KLaVWO₆ (space group R3̄, No. 148), (101̄0) face by r2SCAN => vacuum work function 2.91 eV
BaIn2Ge6As2 (space group P-3m1), (10-11) surface by r2SCAN => vacuum work function 4.31 eV
Ta₃O (space group R3̄c, No. 167), (101̄1) face by r2SCAN => vacuum work function 3.79 eV
MnPdPt (space group Pnma, No. 62), (210) face by r2SCAN => vacuum work function 4.85 eV
Ni₂Pd₄Ag (space group I4/mmm, No. 139), (107) face by r2SCAN => vacuum work function 4.74 eV
YPd₄Au₇ (space group P1̄, No. 2), (221) face by r2SCAN => vacuum work function 4.55 eV
Co3Cu5 (space group R-3m), (01-15) surface by r2SCAN => vacuum work function 4.84 eV
Hf₃GeC₂ (space group Cmcm, No. 63), (010) face by r2SCAN => vacuum work function 5.11 eV
Mo₃Mn (space group P4/mmm, No. 123), (211) face by r2SCAN => vacuum work function 4.04 eV
W3Al (space group Pm-3n), (100) surface by r2SCAN => vacuum work function 4.51 eV
InGaGe₂Te (space group Imma, No. 74), (112) face by r2SCAN+rVV10 => vacuum work function 4.67 eV
YFe2Al2C (space group P4/mmm), (103) surface, no spin by PBEsol => vacuum work function 3.96 eV
WRe3 (space group P42/mmc), (212) surface by r2SCAN => vacuum work function 4.65 eV
FeBeSi (space group Fdd2, No. 43), (010) face, no spin by r2SCAN => vacuum work function 4.64 eV
Co₅Al₄Si (space group P4/mmm, No. 123), (105) face by r2SCAN => vacuum work function 4.86 eV
TiNbAs2 (space group P21/m), (101) surface by r2SCAN => vacuum work function 4.48 eV
Co₇Ge₃ (space group C2/m, No. 12), (010) face by r2SCAN => vacuum work function 4.69 eV
Sr₂Sb₂Te₃ (space group R3̄m, No. 166), (011̄5) face by r2SCAN+rVV10 => vacuum work function 4.06 eV
NbMn₂ (space group I4/mmm, No. 139), (116) face by r2SCAN+rVV10 => vacuum work function 3.93 eV
CaMn₄C₄ (space group I4/m, No. 87), (310) face by r2SCAN => vacuum work function 3.90 eV
SmRu2B2 (space group Fddd), (110) surface by r2SCAN => vacuum work function 4.50 eV
LaPd₅ (space group P6/mmm, No. 191), (213̄0) face by r2SCAN => vacuum work function 3.90 eV
Sc₄PtSi₄ (space group C2/m, No. 12), (114) face by r2SCAN => vacuum work function 4.16 eV
Y₂FeRu (space group I4/mmm, No. 139), (100) face by r2SCAN => vacuum work function 3.21 eV
Rb₂Au₃In (space group Pmma, No. 51), (101) face by r2SCAN => vacuum work function 2.29 eV
HfTi₂Ni₉ (space group P6₃/mmc, No. 194), (0001) face, no spin by r2SCAN => vacuum work function 5.11 eV
Re₃B (space group R3̄c, No. 167), (112̄3) face by r2SCAN => vacuum work function 5.18 eV
Fe₆GaAl₅ (space group Cmmm, No. 65), (110) face by r2SCAN => vacuum work function 4.19 eV
Cu5Ga3 (space group Pmm2), (100) surface by PBEsol => vacuum work function 4.33 eV
MnIr2 (space group P-3m1), (01-11) surface by r2SCAN => vacuum work function 5.05 eV
MnCo₂Al₄ (space group R3̄m, No. 166), (011̄5) face by r2SCAN => vacuum work function 4.52 eV
SrNi₅P₃ (space group Cmcm, No. 63), (112) face, no spin by r2SCAN => vacuum work function 4.14 eV